DFT results

Compound & System & Method & Normal component of the AlBr kinetic energy after 23.26 fs [eV] & Normal component of the AlBr kinetic energy after 46.64 fs [eV] & Normal component of the AlBr kinetic energy after 73.91 fs [eV] & Normal component of the AlBr kinetic energy after 101.18 fs [eV] & Normal component of the AlBr kinetic energy after 140.14 fs [eV] & Normal component of the AlBr kinetic energy after 186.89 fs [eV] \\
\hline
(111)-oriented aluminum with 4.8 × 10¹⁴ bromine atoms/cm² added to its bare surface & recoil ejection of AlBr from the surface, kick along the outward normal to the group AlBr as a whole with ligands that it shared with its neighbours, which has 7 Al-Al and 1 Br-Al bonds to the surface and whose Al lies 3.38 Å below the highest atom, 0.83 nm² cell at 0 K, one trajectory after a recoil of 3.276 eV & r2SCAN molecular dynamics & 2.83 & 2.26 & 1.74 & 1.29 & 0.78 & 0.43 \\